r2SCAN+rVV10 run on TlRuCl6 (C2/c) finished: Tl 6s orbital occupancy per atom = 1.8, occupied Tl 6s band center relative to the valence band maximum = -3.25 eV, Tl 6p orbital occupancy per atom = 0.9, Ru 4d orbital occupancy per atom = 6.1, occupied Ru 4d band center relative to the valence band maximum = -4.05 eV, Cl 3p orbital occupancy per atom = 5.3
r²SCAN run on BaNiUS4 (P-1) finished: Ba 5p orbital occupancy per atom = 6.0, occupied Ba 5p band center relative to the valence band maximum = -13.18 eV, Ni 3d orbital occupancy per atom = 8.5, occupied Ni 3d band center relative to the valence band maximum = -2.44 eV, U 6d orbital occupancy per atom = 2.5, U 5f orbital occupancy per atom = 2.9
r²SCAN run on Ca₂NiZn (Amm2) finished: Ni 3d orbital occupancy per atom = 9.2, DOS-weighted average of E − E_F over occupied Ni 3d states = -1.44 eV, Zn 3d orbital occupancy per atom = 10, DOS-weighted average of E − E_F over occupied Zn 3d states = -7.41 eV
r2SCAN+rVV10 run on Bi₂CuScSe₅ (Cmc2₁) finished: Se 4p orbital occupancy per atom = 4.6, occupied Se 4p band center relative to the valence band maximum = -2.89 eV
r²SCAN run on Y₃Si₆N₁₁ (P4bm) finished: Y 4d orbital occupancy per atom = 1.3, occupied Y 4d band center relative to the valence band maximum = -2.68 eV, Si 3p orbital occupancy per atom = 1.1, occupied Si 3p band center relative to the valence band maximum = -4.94 eV, N 2p orbital occupancy per atom = 4.5, occupied N 2p band center relative to the valence band maximum = -3.17 eV
r²SCAN run on ZrPt₅Zn₄ (P4/mmm) finished: Zr 4d orbital occupancy per atom = 3.0, DOS-weighted average of E − E_F over occupied Zr 4d states = -2.79 eV, Pt 5d orbital occupancy per atom = 9.2, DOS-weighted average of E − E_F over occupied Pt 5d states = -3.65 eV, Zn 3d orbital occupancy per atom = 10, DOS-weighted average of E − E_F over occupied Zn 3d states = -7.59 eV
r2SCAN+rVV10 run on Nb2MoSe4S2 (R3m) finished: Nb 4d orbital occupancy per atom = 4.1, DOS-weighted average of E − E_F over occupied Nb 4d states = -2.87 eV, Mo 4d orbital occupancy per atom = 5.0, DOS-weighted average of E − E_F over occupied Mo 4d states = -3.56 eV, Se 4p orbital occupancy per atom = 4.3, DOS-weighted average of E − E_F over occupied Se 4p states = -2.97 eV
r²SCAN run on ZrFe₅P₃ (Pnma) finished: Zr 4d orbital occupancy per atom = 3.3, DOS-weighted average of E − E_F over occupied Zr 4d states = -3.18 eV, Fe 3d orbital occupancy per atom = 6.9, DOS-weighted average of E − E_F over occupied Fe 3d states = -2.65 eV, P 3p orbital occupancy per atom = 3.8, DOS-weighted average of E − E_F over occupied P 3p states = -5.56 eV